First-principles data

ωB97X-D3(BJ) predicts that the transition state of the gas-phase abstraction reaction between IrH(PF3)4 and CH3 to give Ir(PF3)4 and CH4 (on the S = 1/2 spin surface) has an Ir···H separation in the bond undergoing cleavage of 1.67 Å, a Mayer bond index of the breaking Ir···H bond of 0.61, a distance between the C and H atoms of the bond being made of 1.86 Å and a MBO of the forming C–H bond of 0.15. ωB97X-D3(BJ) gives the metathesis reaction IrH(CO)4(g) + SiH3N(CH3)2(g) → Ir(N(CH3)2)(CO)4(g) + SiH4(g) a length of the first reactant's iridium–hydrogen bond undergoing reaction of 1.62 Å, an Ir-H Mayer BO (reacting bond, reactant 1) of 0.76, a Hirshfeld partial charge on the Ir atom of the first reactant of -0.02 e, a bond distance d(Si–N) (reactant 2, reacting bond) of 1.72 Å, a Mayer bond order in reactant 2 of the Si–N bond involved in the reaction of 1.11 and a Hirshfeld charge at the Si center of the second reactant of 0.34 e.